First-principles data

cubic Ti3SnO8 [P-43m, No. 215], on the lattice of Zr3SnO8 by HSE06+BSE => E_b (lowest direct exciton) 0.413 eV, E_X (lowest bright state) 3.062 eV, RI at 589 nm (incl. excitons) 2.872
MgZnCd5Te7 [Cm], at 2 GPa by r2SCAN => calculated electronic band gap 1.58 eV